Computed values

compound, space group, case, functional, remark, result
gas-phase conversion of Rh(NH2)3F3 to Rh(NH2)4F2 via protonolysis by NH3 with release of HF, -, -, ωB97M-V on a saddle from the learned potential OrbMol-v2, not checked against measurements; DFT didn't confirm this saddle; spin-contaminated, saddle-point electronic energy relative to the reactant asymptote on the doublet potential energy surface 89.0 kJ mol⁻¹
p(2×2) asymmetric-dimer reconstruction of clean Ge(100), -, "N atom (bonded to H and 2 Si, and to Ge of the surface) of intact adsorbed SiMe3(NHSiMe3), areal coverage of 0.78 per square nanometer", r²SCAN+rVV10, -, bond distance R(N–H) 1.03 angstrom; bond distance R(N–Si) 1.83 angstrom; interatomic distance of the N-Ge bond (adsorbate to substrate) 2.22 angstrom; height above the topmost non-hydrogen atom of the adsorbate-free surface 1.7 angstrom
"OH-terminated m-HfO2(-111) (terminal OH: 2.3 nm⁻², bridging OH: 2.3 nm⁻²)", -, "O atom (in C6H14O3V; bonded to V) of the adsorbed product of the step O-H* + VO(OiPr)3 → O-VO(OiPr)2* + iPrOH, areal coverage of 0.76 per square nanometer", r²SCAN+rVV10, the product may have lower forms, bond distance R(O–V) 1.59 angstrom; height above the topmost non-hydrogen atom of the adsorbate-free surface 2.3 angstrom
a Ge vacancy near the interface of SiO2 on relaxed Si0.25Ge0.75(001), -, "3.3 Å into the Si0.25Ge0.75 from interface 2, at a site bonded to 3 Ge + 1 Si", HSE06, one site in one model; a metastable level; the defect moves or rebonds away from this site; its rebonding leaves an atom further out short of a bond; not converged with the cell's size; this method missed its lab check, "ε(-3/-4) − E_VBM, Si0.25Ge0.75 0.49 eV; depth of the (-3/-4) level below the Si0.25Ge0.75 conduction band minimum 0.35 eV; (-3/-4) charge transition level above the a-SiO2 VBM 4.86 eV; E_CBM(a-SiO2) − ε(-3/-4) 2.61 eV"
O absorbed interstitially beneath the Si-terminated RhSi(011) surface (MnP-type structure), -, "b shortest, c longest (b < a < c), O layer of 5.1 nm⁻², 4 per cell, least tightly bound atom in the most stable site between 2.15 and 4.3 Å below the surface, with the others still on the surface", rev-vdW-DF2, "this method missed its lab check on pure metals; a host atom moved far off its site; reference state: metastable, as a structure with a displaced host atom lies lower", ΔE relative to on-surface O 1.90 eV
quartz (silicon(IV) oxide), "P3221, #154", "pair made of an O interstitial and a P-on-Si substitution, net spin moment: 1 μB for charge 0, 0 μB for charge -1, metastable defect configuration for charge 0", HISS, such values missed their lab check, "vertical luminescence energy for conduction-band electron capture, initial defect charge 0 3.16 eV; vertical photoionisation energy for electron release from charge state -1 7.70 eV; vertical luminescence energy for valence-band hole capture, initial defect charge -1 1.28 eV; vertical optical ionization energy, hole to the valence band, initial charge state 0 5.81 eV"
reaction SiI2N(C(CH3)(NCH3))(CH3)* → Me-amd* + SiI2* on Ni/Si-terminated NiSi(010) (axes b < a < c), -, "Me-amd: N,N'-dimethylacetamidinate", r²SCAN+rVV10//rev-vdW-DF2, not checked against measurements, "reaction energy E_rxn, non-interacting separate adsorbates -0.97 eV"
rhombohedral LaAlO3, R-3c, "V migration by the interstitial mechanism, path: the lowest for long-range travel along one line, charge +2", HSE06, "rough, as the host's stress is far from linear; a rival form or path lies close; the supercell may bias an open shell's anisotropy; not checked against measurements", "biaxial strain sensitivity of the activation energy for migration, (001) plane, tension positive -161 meV/%; lower limit over orientations of the slope of hopping barrier versus tensile strain, uniaxial loading along [100] -292 meV/%; (∂Em/∂ε)_max over orientations, uniaxial stress along [100], tension positive 142 meV/%"
the reaction WBr5* → WBr4* + Br* on Si-terminated tetragonal WSi2(112) precovered with 7.2 H per nm², -, 1.24 nm² cell, harmonic transition-state theory on rev-vdW-DF2, "this method missed its lab check on clean surfaces' barriers; the layer rearranges into a higher form than its reference, and a lower one may exist; may be too fast, as any rise to the separated fragments isn't counted", "200 °C forward rate constant, log10(k/s⁻¹) 12.6; 300 °C forward rate constant, log10(k/s⁻¹) 12.6; 400 °C forward rate constant, log10(k/s⁻¹) 12.5"
Si(100)-(2×1):H (one H on each dimer atom) after adsorbing 2.5 HF per nm², -, 1.18 nm^2 surface supercell, r²SCAN+rVV10, "a rebuilt layer, which a real surface needn't reach", "Bader charge before modification (mean), lifted surface Si bonded to 3 added F 0.68 e; mean Bader charge after the modification, lifted surface Si bonded to 3 F of the added atoms 2.09 e; mean Si–Si back-bond length before modification (intact bonds, lifted surface Si bonded to 3 added F) 2.408 angstrom; average length of the intact Si–Si back bonds after surface modification, for a lifted surface Si bonded to 3 added F 2.326 angstrom"
a-In–Ga–Zn–O with cation ratio In:Ga:Zn = 5:1:6, -, "H atom (neighbours Zn at 1.63 Å (which has 3 O), Zn at 1.65 Å (3 O); nearest O at 2.89 and 2.91 Å) at an O vacancy holding one H (charge -1; as H on metal; the missing O was bonded to 1 In and 2 Zn; nearest metals Zn at 1.9 Å, Zn at 2.0 Å, In at 2.4 Å, In at 2.7 Å and Zn at 2.8 Å)", r²SCAN, "such values missed their lab check, which had only other elements; a learned potential made the glass; metals trap two of the electrons, and in HSE06 such forms are almost never as stable as charge +1", C_Q(²H) 0.085 MHz; ηQ 0.21
amorphous Ga-Zn oxide (Ga:Zn = 5:1), -, "O atom (bonded to 3 Ga; 3.57 Å from the defect) at interstitial H (charge +1; as a hydroxyl; nearest metals Ga at 2.3 Å, Ga at 2.4 Å, Ga at 2.6 Å, Zn at 2.6 Å and Ga at 3.1 Å)", r²SCAN, "not checked against measurements; a learned potential made the glass; without the cell's charged background, about 0.2 eV higher per unit of positive charge; with the core hole its sign may differ", O 1s BE shift (initial state only) vs. mean O BE of the defect-free film 0.33 eV; initial-state O 1s core-level binding energy shift relative to the same atom in the defect-free structure 0.19 eV
clean (0001) surface of ruthenium, -, "loss peak (mostly the C-H stretch of CH2 bonded to C and three Ru; the higher in wavenumber of 2 such) in the infrared difference spectrum (after less before, reacting groups only, field normal to the surface, 20 cm-1 line width) of the step Et* + H* → C2H6 (earlier: C2H6 dissociates at a bond to H), supercell cross-section 1.0 nm²", r²SCAN+rVV10, not checked against measurements; the product may have lower forms, "integrated IR intensity of a single line as high as the loss peak, per cell 1.9 km/mol"
a-In–Ga–Zn–O with cation ratio In:Ga:Zn = 10:1:1, -, "O atom (bonded to 4 In at 2.13 to 2.30 Å), no defects, quench #6", HSE06 on r²SCAN geometries, such values missed their lab check; a learned potential made the glass, ¹⁷O QCC (C_Q) -1.27 MHz
gallium mononitride, "P63mc, #186", "primary knock-on nitrogen atom, wurtzite phase, PKA bonded to 4 Ga, 192 atoms, T = 0 K, launched ~3° off [11-20] and 38° off the vector to a bonded neighbor, aimed to miss the N atom 3.2 Å ahead by 0.2 Å", r²SCAN molecular dynamics, "not checked against measurements; may be off, as a trajectory didn't conserve energy well", displacement threshold Td for residual damage of any type 15.0 eV; threshold displacement energy for Frenkel pair formation (not necessarily involving the struck atom) 15.0 eV
hexagonal lanthanum sesquioxide, -, "Co-on-La substitution, charge -2, spin 1, about C1 symmetry, nucleus: La with 7 O at 2.33 to 2.99 Å, 3.43 Å from the atom with the most spin, mean of 2 alike", DD-PBE0 on HSE06 geometries, -, local spin population from Voronoi analysis -0.005 electrons
amorphous indium zinc oxide with an atomic In:Zn ratio of 2:1, -, "In atom (bonded to 6 O at 2.09 to 2.36 Å), no defects, quench #5", HSE06 on r²SCAN geometries, "such values missed their lab check, which had only other elements; a learned potential made the glass", indium-115 quadrupolar coupling C_Q 211 MHz
C dangling bond with three Si back-bonds and added OH near the SiO2 interface on the polar faces of 4H-SiC, -, "at a depth of 0.9 Å in 4H-SiC, measured from interface 2 between its C face (000-1) and SiO2", r²SCAN, one site in one model; its depth differs with its charge; this method missed its lab check, "O-H bond distance, charge state 0 0.979 angstrom; harmonic ν(O-H) at charge state 0 3335 cm^-1; anharmonic O–H stretching frequency, charge state 0 3032 cm^-1; harmonic O–deuterium stretch wavenumber, q = 0 2428 cm^-1; anharmonic fundamental O–²H stretch wavenumber, charge state 0 2268 cm^-1"
amorphous indium gallium oxide with an atomic In:Ga ratio of 1:2, -, "O atom (bonded to 2 In and 2 Ga; to 2 In and 1 Ga without the defect; 2.59 Å from the defect) at an O vacancy with one H 3.6 Å away (charge -1; as H on metal; the missing O was bonded to 1 In and 2 Ga; the metals nearest to the vacant site are In at 1.5 Å, Ga at 1.7 Å, In at 2.5 Å, Ga at 3.0 Å and Ga at 3.3 Å)", LAK on r²SCAN geometries, "such values missed their lab check; a learned potential made the glass; metals trap two of the electrons, and in HSE06 such forms are almost never as stable as charge +1; the sign means little, as η is near 1", ¹⁷O QCC (C_Q) -1.40 MHz
InGaZnO4 glass, -, "reaction Ga-O + CH3OH → Ga-OCH3 + H-O of one molecule with one Ga-O bond, one site chosen for a low-lying transition state, bond length 1.84 Å, 4 O on the attacked Ga, 3 Ga on the leaving O at 114° and 152° to the bond, molecule alongside prior to reaction", r²SCAN+rVV10, a learned potential made the glass, Bader atomic charge Q of the attacked gallium centre 1.89 e; Bader charge of the leaving oxygen -1.32 e; Bader effective charge of the O atom originating from the molecule -1.25 e; atoms-in-molecules (AIM) net charge of the transferred hydrogen 0.66 e
Ru(tmm)(CO)3 adsorbed on Al-terminated RuAl(100) precovered with 22.3 Ru per nm², -, "1.61 nm² cell, tmm: trimethylenemethane", r²SCAN+rVV10//rev-vdW-DF2, the same calculation in rev-vdW-DF2 missed its lab check on clean surfaces; an adsorbed state may be short-lived; it may split as it lands; the search may have missed a lower arrangement of the layer, binding energy to the surface (negative if bound) -5.57 eV
gas-phase ligand exchange between Al(CH3)2Cl and SnCl4 to form Al(CH3)Cl2 and Sn(CH3)Cl3, -, -, transition-state theory with Eckart tunneling on CCSD(T)//ωB97X-D3(BJ), "not checked against measurements; overstated, as the saddle lies below the reactants; its basis overbinds saddles with such heavy atoms, so the barrier is probably too low", "log10 rate constant (cm3 molecule-1 s-1, 100 °C, high-P limit) -16.2; log10 rate constant (cm3 molecule-1 s-1, 200 °C, high-P limit) -16.0; log10 rate constant (cm3 molecule-1 s-1, 300 °C, high-P limit) -15.8; log10 rate constant (cm3 molecule-1 s-1, 400 °C, high-P limit) -15.7"
clean (110) surface of tantalum, -, "Cl atom (bonded to Mo) of intact adsorbed MoCl5, areal coverage of 0.81 per square nanometer", r²SCAN ΔSCF on r²SCAN+rVV10 geometries, "not checked against measurements; at best metastable, as a reacted form is lower", "Cl 2p3/2 BE shift, initial-state part (adsorbate-free surface WF added, reference: Cl bonded to H in gas-phase HCl) -1.39 eV"
amorphous In-Ga oxide (In:Ga = 2:1), -, "O atom (bonded to 2 In and 2 Ga at 2.11 to 2.21 Å), defect-free, quenched sample 6", HSE06 on r²SCAN geometries, such values missed their lab check; a learned potential made the glass, ¹⁷O QCC (C_Q) -2.95 MHz